## Nb2O5 (amorphous), reaction Nb-O + H2O → Nb-OH + H-O of one molecule with one Nb-O bond, at one 1.91 Å bond picked as typical, with the attacked Nb bonded to 5 O, and the leaving O to 2 Nb at an angle of 151° to the bond
r2SCAN on r2SCAN+rVV10 geometries results
remark: barely checked against measurements; a learned potential made the glass; other bonds change too; probably about 0.2 eV too low, to judge by coupled cluster on molecules; the search is unsure in glasses with a metal; includes the molecule's move from another atom, where it may react more easily; the attacked bond doesn't fully break
E_act with respect to the molecule's most favorable state next to the bond: 1.47 eV

## bare W(110), reaction Ru(EtCp)(dmpd) → Ru(dmpd)* + EtCp* (Ru(EtCp)(dmpd) = (2,4-dimethylpentadienyl)(ethylcyclopentadienyl)ruthenium), 1.13 nm² cell
rev-vdW-DF2//r2SCAN+rVV10 results
remark: r2SCAN+rVV10 missed its lab check on barriers; a higher saddle may lie on the way; crowded by its periodic images; the adsorbed molecule has a nearly broken bond; the saddle may be that of another motion
reaction barrier from the adsorbed state: 1.03 eV

## Si(111), with one OH on each top Si atom, reaction O-H* + SiMe3(NMe2) → O-SiMe3* + HNMe2 (first ligand exchange), 1.15 nm² cell
HSE06-D3(BJ)//r2SCAN+rVV10 results
remark: r2SCAN+rVV10 missed its lab check on barriers
energy barrier measured from the adsorbed state: 0.54 eV
apparent activation energy (TS relative to the separated reactants): -0.21 eV
reverse activation barrier measured from the adsorbed final state: 1.12 eV
overall energy barrier including desorption (largest rise from any state to a later one): 0.54 eV

## bare a-HfO2, reaction aniline → NHPh* + H* (by N-H scission), 1.19 nm² cell
optB88-vdW//r2SCAN+rVV10 results
remark: r2SCAN+rVV10 missed its lab check on barriers; one patch of a glass that a learned potential made
reaction barrier from the adsorbed state: 0.61 eV
apparent barrier (transition state vs. separated reactants): -1.47 eV

## SiO2(101) surface (α-cristobalite) bearing 4.9 OH/nm² as single silanols, reaction O-WF5* + H2O → O-WF4(OH)* + HF (co-reactant's ligand exchange; following O-H* + WF6 → O-WF5* + HF; the grafted W is bonded to one O of the surface), 1.63 nm² cell
ωB97M-V//r2SCAN+rVV10 results
remark: r2SCAN+rVV10 missed its lab check on barriers
energy barrier measured from the adsorbed state: 0.86 eV
apparent activation energy (TS relative to the separated reactants): 0.19 eV
reverse activation barrier measured from the adsorbed final state: 0.01 eV
overall energy barrier including desorption (largest rise from any state to a later one): 0.86 eV

## otherwise clean GaN(11-20), reaction CH3* + H* → CH4(g) (recombinative desorption) at two bonded surface atoms (Ga-CH3 and N-H), 1.14 nm² cell
rev-vdW-DF2//r2SCAN+rVV10 results
remark: r2SCAN+rVV10 missed its lab check on barriers
activation energy barrier (Ea): 2.03 eV
reverse activation barrier measured from the adsorbed final state: 1.41 eV

## amorphous Si3N4 with 4.3 NH2 and 4.3 NH per nm², reaction ZrCl4 → ZrCl3* + Cl*, 1.16 nm² cell
HSE06-D3(BJ)//r2SCAN+rVV10 results
remark: r2SCAN+rVV10 missed its lab check on barriers; its edge-sharing tetrahedra may be unusually reactive; one patch of a glass that a learned potential made; the slab has a lower form
reaction barrier from the adsorbed state: 1.33 eV
apparent barrier (transition state vs. separated reactants): -1.02 eV

## amorphous Al2O3 with 7.2 OH per nm², reaction C6H6O3P* + H* → PhPO3H2 at a full inhibitor layer of phenylphosphonic acid (bound by PhPO3H2 + OH* → PC6H6O3* + H2O; 3.6 per nm²), 1.11 nm² cell
r2SCAN+rVV10 results
remark: this method missed its lab check on layers' densities and losses; one patch of a glass that a learned potential made; the saddle may be that of another motion; the slab has a lower form
kinetic barrier: 1.70 eV

## Si28B24N54C8H10 model of amorphous SiBCN with 8 at.% hydrogen, reaction Si-C + HF → Si-F + H-C of one molecule with one Si-C bond, at one 1.82 Å bond picked for a low transition state, with the attacked Si bonded to 3 N and 1 C, and the leaving C to 1 B and 2 Si at angles of 106° and 133° to the bond
rev-vdW-DF2 on r2SCAN+rVV10 geometries results
remark: barely checked against measurements; the glass is a bond-switching model; other bonds change too; this glass's gap and easiest reactions may be those of defects; probably about 0.2 eV too low, to judge by coupled cluster on molecules; the attacked bond doesn't fully break
E_act with respect to the molecule's most favorable state next to the bond: 0.13 eV

## anatase TiO2(001) surface hydroxylated with 4.7 singly coordinated (terminal) OH per nm², reaction OH* + EtSH → SEt* + H2O (surface group's replacement), 1.28 nm² cell
rev-vdW-DF2//r2SCAN+rVV10 results
remark: not checked against measurements; the barrier may be largely the molecule's release from another site
energy barrier measured from the adsorbed state: 0.80 eV
apparent activation energy (TS relative to the separated reactants): 0.24 eV
reverse activation barrier measured from the adsorbed final state: 0.18 eV
overall energy barrier including desorption (largest rise from any state to a later one): 0.90 eV

## bare Mo(110) surface, reaction C4H10N* → C4H8 + NH2* at a full inhibitor layer of butylamine (bound by BuNH2 → C4H10N* + ½ H2; 5.9 per nm²), 1.54 nm² cell
RPBE//r2SCAN+rVV10 results
remark: r2SCAN+rVV10 missed its lab check on layers' densities and losses; a lower path may exist
kinetic barrier: 1.62 eV

## Ge(111) surface with each topmost Ge atom bonded to one H atom, etch step (*Ge)3GeH + HF(g) → (*Ge)3GeF + H2(g) (HF replacing H), 1.25 nm² cell
rev-vdW-DF2//r2SCAN+rVV10 results
remark: r2SCAN+rVV10 missed its lab check on barriers
activation energy Ea with respect to the adsorbed reactant state: 1.25 eV
E(TS) − E(separated reactants): 1.10 eV
E(TS) − E(adsorbed products): 1.57 eV

## H-covered (000-1) surface of the 4H polytype of SiC, with bilayer steps, reaction AlCH3(g) + H* → AlH(CH3)* (insertion in a surface bond) at a surface Si atom at a step's edge, 2.62 nm² cell
HSE06-D3(BJ)//r2SCAN+rVV10 results
remark: not checked against measurements
energy barrier measured from the adsorbed state: 1.27 eV
apparent activation energy (TS relative to the separated reactants): 0.61 eV
reverse barrier: 1.98 eV

## AlN (000-1) face covered with adsorbed hydrogen, reaction Mg(C5H5)2(g) + H* → MgC5H5* + C5H6(g) (exchange with a surface group; the molecule's C atom bonds to the surface group's H atom, and the rest of the molecule stays on the surface) at a surface N atom, H on three top atoms in four, 1.00 nm² cell
HSE06-D3(BJ)//r2SCAN+rVV10 results
remark: not checked against measurements; crowded by its periodic images
forward barrier from an intermediate state: 1.57 eV
apparent activation energy (TS relative to the separated reactants): 0.26 eV
Ea,rev (from an intermediate): 0.74 eV

## otherwise H-covered Si(001)-2×1, reaction SnH3* → SnH* + H2(g) (elimination from an adsorbed fragment; the group's H leaves with one of its own H atoms) at the two atoms of one dimer (Ge-SnH3 and Ge-H), 2.36 nm² cell
ωB97M-V//r2SCAN+rVV10 with a CCSD(T) cluster correction results
remark: not checked against measurements; a higher saddle may lie on the way; the surface rearranged as it relaxed
activation energy barrier (Ea): 1.47 eV
reverse activation barrier measured from the adsorbed final state: 0.94 eV

## bare TiN(100), reaction MoO2Br2 → MoO2Br* + Br* at a full inhibitor layer of acetylacetone (enol) (bound by Hacac → C5H7O2* + ½ H2; 3.4 per nm²), 1.78 nm² cell
r2SCAN+rVV10 results
remark: not checked against measurements; from a constrained structure, not a true saddle; its electronic state is in doubt; the adsorbed precursor is ionized, so this holds only at about one per cell
reaction barrier from the adsorbed state: 0.89 eV

## bare Ru(0001) surface, reaction C4H11OSi* + H2O → SiMe3(OMe) + OH* at a full inhibitor layer of methoxytrimethylsilane (bound by SiMe3(OMe) → SiC4H11O* + ½ H2; 2.5 per nm²), 1.57 nm² cell
optB88-vdW//r2SCAN+rVV10 results
remark: r2SCAN+rVV10 missed its lab check on layers' densities and losses; includes a rearrangement of the surface; some of the layer's molecules broke further as it was packed
reaction barrier from the adsorbed state: 0.83 eV

## H-covered Si(001)-2×1, strained by +1.5% in its plane, reaction Sn (second layer) + Si (top layer) → Sn (top layer) + Si (second layer) (direct exchange between the top two layers; the two bonded atoms swap places directly, with no adatom or vacancy to help), 2.44 nm² cell
HSE06-D3(BJ)//r2SCAN+rVV10 results
remark: not checked against measurements
activation energy barrier (Ea): 2.95 eV
reverse barrier: 2.84 eV

## β-ZrF4(100) bearing one additional ZrF4 unit, ligand transfer F* + SiCl2(CH3)2 → Cl* + SiFCl(CH3)2, which hands Cl to the added Zr atom (originally bonded to 6 F), 1.54 nm² cell
RPBE//r2SCAN+rVV10 results
remark: r2SCAN+rVV10 missed its lab check on barriers
energy barrier from the adsorbed state: 0.79 eV
energy of the transition state relative to the isolated reactants: 0.92 eV
reverse reaction barrier with the products still adsorbed: 0.79 eV
overall barrier including desorption (largest rise from any state to a later one): 0.92 eV

## adsorbate-free MgO(100), etch step *MgBr + HBr(g) → *MgBr-Br + H (on 1 O) (HBr splitting its H-Br bond; once the site has reacted with 1 HBr), 1.41 nm² cell
HSE06-D3(BJ)//r2SCAN+rVV10 results
remark: not checked against measurements; a barrierless path may exist; a lower path may exist
activation energy Ea with respect to the adsorbed reactant state: 0.29 eV
E(TS) − E(separated reactants): -0.51 eV

## amorphous SiOCN with 11% H (modelled as Si40O40N18C10H14), reaction Si-N + NH3 → Si-NH2 + H-N of one molecule with one Si-N bond, at the bond with the lowest transition state found
r2SCAN+rVV10 results
remark: barely checked against measurements; the glass is a bond-switching model; probably about 0.2 eV too low, to judge by coupled cluster on molecules; includes the molecule's move from another atom, where it may react more easily
E_act with respect to the molecule's most favorable state next to the bond: 0.73 eV

## OH-terminated disordered RuO2 layer on Ru(0001) at 3.8 OH/nm², modelling native ruthenium oxide, reaction MoCl5 → MoCl4* + Cl*, 1.57 nm² cell
optB88-vdW//r2SCAN+rVV10 results
remark: r2SCAN+rVV10 missed its lab check on barriers; a lower path may exist; includes a change of the surface's moments; includes a rearrangement of the surface; its electronic state is in doubt; one patch of a glass that a learned potential made; other bonds change too
reaction barrier from the adsorbed state: 0.38 eV

## a-Ta2O5 (4.7 OH/nm²), reaction SiMe2(NMe2)2 → SiMe2(NMe2)* + NMe2* (SiMe2(NMe2)2 = bis(dimethylamino)dimethylsilane), 1.27 nm² cell
HSE06-D3(BJ)//r2SCAN+rVV10 results
remark: r2SCAN+rVV10 missed its lab check on barriers; one patch of a glass that a learned potential made; the slab has a lower form
reaction barrier from the adsorbed state: 1.02 eV
apparent barrier (transition state vs. separated reactants): -0.47 eV